Calculated properties

At the transition-state theory on r2SCAN+rVV10 level, the reaction Cl* + aniline → NHPh* + HCl on SiO$_2$(101) (α-cristobalite, 4.9 surface Cl/nm²) (1.63 nm² surface unit cell, gas-phase pressure of 10 Pa) (remark: not checked against measurements) shows a k$_B$ T² d ln k$_{des}$/dT for the gaseous product at 250 °C of 0.23 eV, a log₁₀ of the Arrhenius prefactor for desorption of the gaseous reaction product, in s⁻¹, at 250 °C of 15.0 and a log10[k$_{des}$(product) (s⁻¹)] at 250 °C of 12.8.